{"compound": "YScGa2", "space_group": "Amm2", "method": "DFT (r2SCAN)", "density of states N(E) averaged over approximately EF ± 0.2 eV [states/eV per atom]": 0.723, "Fermi-surface average of vF [10⁵ m/s]": 3.019}